Computed values

MoPAs (C2/m) by GGA-PBEsol -> formation energy from the elements -0.47 eV/atom
La₂NiZn₃ intermetallic (Pmm2), Cd_Zn (next to 1 Ni and 2 Zn), 1 out of 12 by r²SCAN -> electronic DOS in a window of about ±0.4 eV centered on the Fermi energy 0.779 states/eV per atom
stishovite (SiO2) (P42/mnm), Se substituting for Si, 1 in 8 by MS-PBEl (remark: doubtful: it includes the strain energy of another functional's geometry) -> substitution energy 8.73 eV
PdAl intermetallic (P2₁3), (110) facet, 3.4 Å thick film by MEAM (force field) -> surface energy σ 1.22 J/m²
CaHF (Pmc2₁) by GGA-PBEsol -> formation energy from the elements -2.25 eV/atom
Ti₂NiAs (titanium nickel arsenide) (P2₁/m), (010) facet, 5.4 Å thick film by r²SCAN -> E_vac − E_F 3.77 eV
YbFe₂Ge₂ (ytterbium iron germanide) (I4/mmm), (100) facet, 3.9 Å thick film by HISS -> electronic DOS in a window of about ±0.2 eV centered on the Fermi energy 0.397 states/eV per atom, spin polarization around the Fermi energy 32.07 %
ZrNi2In5 (C2/m), Co substituting for Ni, 1 in 8 by r²SCAN -> lattice constant a 6.126 Å, lattice constant b 6.125 Å, length of lattice vector c 8.529 Å, average distance from the impurity site to the 12 nearest atoms 2.818 Å, atomic volume change ΔΩ/Ω_0 -0.052 %
Rb₂LaOsO₆ (rubidium lanthanum osmium oxide) (Fm-3m), (110) facet, 9.0 Å thick film by GGA-PBEsol -> E_vac − E_F 3.80 eV
Hg₂STe (I-42d), Br_S, 1 out of 8 by PET-MAD-S 1.6 (machine-learned potential) -> substitution energy -0.60 eV
InAuZrTe₃ (indium gold zirconium telluride) (P2₁/m) by SevenNet-l3i5 (machine-learned potential) (remark: doubtful: it relaxed to a cell whose proportions differ from the given one's by over 8%) -> volume per atom 29.4 Å³/atom
SrCuSF (100) (P4/nmm), 17.5 Å thick film by r2SCAN+D4 -> VBM depth below vacuum 3.61 eV
laitakarite (Bi₄Se₃) (R-3m), Ge_Bi (6-fold site), 1 out of 16 by r2SCAN+D3(BJ) -> lattice constant a 4.210 Å, length of lattice vector c 41.23 Å, average distance from the impurity site to the 6 nearest atoms 2.932 Å, atomic volume change ΔΩ/Ω_0 -1.511 %
InMn₂GaO₆ (indium manganese gallium oxide) (R3), neutral Ga_Mn (site 1 of 2), supercell of 40 atoms by r2SCAN+rVV10 -> net spin magnetization integrated over the cell 28 μB, largest single-site spin moment (m_max) 4.091 μB
monoclinic AlNbO₄ (110), 7.2 Å thick film by HSE -> electron affinity 2.82 eV
Ni₃AgAl₄ intermetallic (R3m) by EAM (force field) (remark: without LO-TO splitting) -> highest Γ-point phonon frequency 291 cm^-1
IrAg₂Zn₈ intermetallic (Immm), (010) facet, 10.1 Å thick film by r2SCAN+SOC (remark: doubtful: it includes the strain energy of another functional's geometry) -> surface energy σ 1.09 J/m²
Rb2PdCl3I (Amm2) by r²SCAN -> lattice constant a 4.454 Å, lattice constant b 11.21 Å, length of lattice vector c 9.855 Å
MgCd₃Zn₂Te₅S (Cm) by r²SCAN -> effective mass of electrons 0.14 m₀
Sr2Pd2Ga (Fdd2), (100) surface, 5.1 Å film by HSE -> calculated energy band gap 0.00 eV
Nb₆VPd intermetallic (I4/mmm), W_V, 1 out of 4 by r²SCAN -> lattice constant a 4.605 Å, length of lattice vector c 12.94 Å, average distance from the impurity site to the 14 nearest atoms 2.990 Å, atomic volume change ΔΩ/Ω_0 0.412 %
Ag2SiSe3 (P21/c) by PET-OMat-S (machine-learned potential) -> formation energy from the elements -0.27 eV/atom
NiCu₅ intermetallic (P-3m1), (10-10) facet, 6.5 Å thick film by GGA-PBEsol -> surface energy σ 2.03 J/m²
Au₅Cu intermetallic (P4/mmm), (110) facet, 8.1 Å thick film by r2SCAN+SOC -> surface energy σ 1.20 J/m²
Sc₂ZrAlC (scandium zirconium aluminum carbide) (P4/mmm), neutral v_Zr, supercell of 30 atoms by HSE -> electronic DOS in a window of about ±0.4 eV centered on the Fermi energy 0.255 states/eV per atom
V₂Sn₂S₅Se₃ (Cm), 2D sheet, 2-layer stack by HSE06+D3(BJ) -> calculated energy band gap 0.00 eV
Au2Ag8In (C2/m), (110) surface, 7.9 Å film by AM05 (remark: doubtful: it includes the strain energy of another functional's geometry) -> surface energy σ 1.21 J/m²
Ti₃AgS₆ (titanium silver sulfide) (P-31c), P_S, 1 out of 24 by TM (remark: doubtful: it includes the strain energy of another functional's geometry) -> substitution energy 1.58 eV
NaFeGe₂O₆ pyroxene (001), 7.9 Å thick film by r²SCAN (remark: not the ground state) -> surface energy σ 1.24 J/m²
CrMnAl2, (110) film, about 10 Å thick, with Ga for the outermost Al by PBEsol+DMFT -> maximum PM-phase persistent d-shell moment 0.588 μB, largest equal-time local magnetic moment of any d shell 2.149 μB, quasi-particle mass in units of the bare band mass 1.454
CdGa₄Bi₄S (cadmium gallium bismuth sulfide) (Cm), neutral v_Bi (site 4 of 4), 30-atom cell, chemical potentials of the pure elements by PET-OMat-S (machine-learned potential) -> energy of formation 1.69 eV
Sn₃Ge₂Se₁₀ (C2/m), 2D sheet, 2-layer stack by r2SCAN+D3(BJ) -> mean nearest-neighbour distance 2.617 Å, height difference Δz between the highest and lowest atoms 9.457 Å, average spacing between neighboring layers 6.194 Å